First-principles data

When the cubic AcTe(110) surface (Fm-3m) is calculated with DFT-LDA, the work function is 2.8 eV.
When the corundum-type Ti2O3(01-12) surface (R-3c) is calculated with r²SCAN, the work function is 2.9 eV. When Ti2O3 (R-3c) is measured, the work function is 3.9 eV (single crystal, (10-12) face, UHV cleaved).
When the trigonal CeAl2Ge2(10-13) surface (P-3m1) is calculated with r2SCAN+rVV10, the work function is 4.0 eV.
We ran r²SCAN on the cubic Li2IrGa(110) surface (F-43m) and found that its work function is 3.7 eV.
We ran r²SCAN on the rhombohedral Ti8Sb(10-10) surface (R-3) and found that its work function is 4.1 eV.
When the monoclinic SrPd3P2(20-1) surface (C2/m) is calculated with RPBE, the work function is 3.7 eV.
When the (201) surface of HfIn (P4/mmm) is calculated with r²SCAN, the work function is 4.0 eV.
We ran r²SCAN on the orthorhombic YCoSi2(061) surface (Cmcm) (ISPIN = 1) and found that its work function is 4.0 eV.
We ran r²SCAN on the rhombohedral Hf2Mn3Ni(12-32) surface (R-3m) and found that its work function is 3.8 eV.
We ran r²SCAN on the tetragonal MgV4Ru5(001) surface (P4/mmm) and found that its work function is 3.4 eV.
We ran r²SCAN on the hexagonal SrMg5(20-21) surface (P6/mmm) and found that its work function is 3.4 eV.
When the orthorhombic ScIn2(131) surface (Cmmm) is calculated with r²SCAN, the work function is 4.1 eV.